Computed values

We ran RPBE on rescaled r²SCAN geometries on brittle cleavage along a (100) sheet of Y solutes occupying Cu lattice sites in cubic Cu (copper) (Fm-3m, No. 225) (Γ_Y = 3.92 nm⁻² (1 per 4 primitive 2D cells), cell charge q = 0, cleaved between atomic planes spaced by 1.79 Å) (remark: not checked against measurements) and found that its change in rigid work of separation per Y atom relative to the pure crystal is -0.44 eV, its σ_max of the rigid traction–separation curve (estimated at the r²SCAN peak position) is 15.3 GPa and its relative shift of the maximum traction from the pure-crystal value, estimated at the opening of maximum traction in r2SCAN is -16.1 %.